Compound	Symmetry	System	Method	Remark	eQV_zz/h for ⁶¹Ni [MHz]	EFG asymmetry parameter η
wurtzite AlN	P63mc	Ni on Al's site, charge -2, spin 1/2, about Cs symmetry, nucleus: Ni with 4 N at 2.06 to 2.18 Å, part of the defect and with the most spin	DFT-HSE06	not checked against measurements	85.1	0.53